Calculated properties

r2SCAN predicts that intermetallic Ta₂W₃Mo₂ [R3̄m] has an adsorption energy of H2O by r2SCAN of -0.89 eV, an adsorption energy of NH3 by r2SCAN of -1.26 eV and an adsorption energy of H2O less that of NH3 by r2SCAN of 0.371 eV.